With DFT (r2SCAN), we obtain for Ca3TiO5 (P4/mmm) a bulk modulus K of 142 GPa.